First-principles data

Task: estimate the MACE-MPA-0 (machine-learned potential) result for CoFe3B4 (cobalt iron boride) [Pm] (-3.6% equibiaxial strain in (010)).
Answer: energy relative to the unstrained cell 23.37 meV/atom and mean in-plane stress, positive in tension -14.70 GPa

Q: What does DFT (PBEsol) give for KNiPS4 [P4_2/mnm] (+1% equibiaxial strain in (001))?
A: The energy relative to the unstrained cell is 0.825 meV/atom and the mean in-plane stress, positive in tension is 0.580 GPa.

Q: What does DFT (PBEsol) give for the Ni-Cu-Al compound NiCu3Al4 [Pmmm] (uniaxial strain ∥ [100]: +3.6%, transverse dimensions constant) (remark: doubtful)?
A: The energy relative to the unstrained cell is 8.539 meV/atom.

Task: estimate the GFN1-xTB (tight binding) result for a 2D form of SSeW (+1% in-plane biaxial strain).
Answer: energy relative to the unstrained cell 2.604 meV/atom and mean in-plane stress, positive in tension 1.297 N/m

Task: estimate the RPBE result for TiPtSi (titanium platinum silicide) [F-43m] (uniaxial strain ε = -1% along [001]).
Answer: energy relative to the unstrained cell 0.671 meV/atom and uniaxial stress, positive in tension -1.236 GPa

Q: What does PET-OMAD-S (machine-learned potential) give for α-gallium sesquioxide (-0.5% equibiaxial strain in (0001))?
A: The energy relative to the unstrained cell is 0.679 meV/atom and the mean in-plane stress, positive in tension is -2.235 GPa.

Q: What does PET-OMat-S (machine-learned potential) give for CoPdSi2 (cobalt palladium silicide) [P2_1] (-4.5% biaxial (001) strain at constant perpendicular cell length)?
A: The energy relative to the unstrained cell is 74.39 meV/atom and the mean in-plane stress, positive in tension is -23.70 GPa.

Q: What does DFT-LDA give for zinc-blende aluminium arsenide (-1.5% equibiaxial strain in (001))?
A: The energy relative to the unstrained cell is 3.554 meV/atom and the mean in-plane stress, positive in tension is -1.724 GPa.

Task: estimate the PET-OMAD-S (machine-learned potential) result for B2 ruthenium monoaluminide (uniaxial strain ε = -1% along [111]).
Answer: energy relative to the unstrained cell 1.269 meV/atom and uniaxial stress, positive in tension -3.181 GPa

Q: What does PET-OMat-S (machine-learned potential) give for IrPtSi2 (iridium platinum silicide) [Pmn2_1] (uniaxial strain ε = -2.25% along [010])?
A: The energy relative to the unstrained cell is 9.689 meV/atom and the uniaxial stress, positive in tension is -9.270 GPa.

Q: What does GFN1-xTB (tight binding) give for ordered Si0.5Sn0.5 [Cm] (+2% equibiaxial strain in (001))?
A: The energy relative to the unstrained cell is 6.294 meV/atom and the mean in-plane stress, positive in tension is 1.830 GPa.

Q: What does EAM (force field) give for the Fe-Pt-Ni compound FePtNi6 [Fm-3m] (uniaxial strain ε = -3% along [111])?
A: The energy relative to the unstrained cell is 9.549 meV/atom and the uniaxial stress, positive in tension is -9.193 GPa.

Q: What does DFT (r2SCAN) give for the Ni-Pt compound NiPt [P-6m2] (uniaxial strain ε = +3.6% along [0001]) (remark: doubtful)?
A: The energy relative to the unstrained cell is 14.65 meV/atom.

Q: What does GFN1-xTB (tight binding) give for AsB2N [P-4m2] (-0.5% equibiaxial strain in (110))?
A: The energy relative to the unstrained cell is 0.672 meV/atom and the mean in-plane stress, positive in tension is -2.261 GPa.

Q: What does DFT (PBE) give for rhombohedral barium metatitanate (uniaxial strain ∥ [0001]: +1.6%, transverse dimensions constant)?
A: The energy relative to the unstrained cell is 1.819 meV/atom and the uniaxial stress, positive in tension is 2.857 GPa.

Task: estimate the DFT (PBE) result for HfZr2NbO8 (hafnium zirconium niobium oxide) [I-4] (uniaxial strain ε = -1% along [001]).
Answer: energy relative to the unstrained cell 1.039 meV/atom and uniaxial stress, positive in tension -2.519 GPa